Calculated properties

compound; space group; case; method; remark; result
4H-SiC; P63mc; phosphorus interstitial, 4H phase, 1 × 10^20 cm^-3 of defects with charge +3, ignoring phonon scattering by free carriers; r2SCAN + T-matrix and Boltzmann transport; "this method missed its lab check on dopants that give free carriers; the defect's scattering is probably a little low"; "lattice thermal conductivity perpendicular to the c axis at 300 K 260 W/mK; c-axis lattice thermal conductivity κL at 300 K 221 W/mK"
ZnInGaO4; R3m; antimony dopant on a zinc site, ordered structure, charge state +3, phonon-carrier scattering neglected, defect concentration 1×10²⁰ cm⁻³, directionally averaged; r2SCAN + T-matrix and Boltzmann transport; "this method missed its lab check on dopants that give free carriers; the defect's scattering is probably a little low; the real, disordered material conducts heat much less well"; LTC at 300 K with the defect modelled solely by changes in interatomic force constants 18.7 W/mK
α-Al2O3; R-3c; gold dopant on an aluminum site, q = -2, Au relaxed off-site, no electron–phonon scattering, defect density 1e20 cm⁻³; r2SCAN + T-matrix and Boltzmann transport; "this method missed its lab check on dopants that give free carriers; the defect's scattering is probably a little low"; "lattice thermal conductivity perpendicular to the c axis at 300 K 23.9 W/mK; c-axis lattice thermal conductivity κL at 300 K 25.3 W/mK"